Computed values

Within rev-vdW-DF2, Zr(cyclo[CCHCHCHCH])Cp adsorbed on Si-terminated ZrSi2(021) (axes c < a < b) is found to have a shortest adsorbate-to-substrate Zr–Si bond distance of 2.71 Å, a shortest Zr_ads–Zr_surf distance of 3.20 Å, a shortest adsorbate-to-substrate C–Si bond distance of 1.95 Å, a shortest adsorbate-to-substrate C–Zr bond distance of 2.56 Å, a maximum Zr–C bond distance in the adsorbate of 2.70 Å and a length of the longest C-C bond within the adsorbed species of 1.45 Å.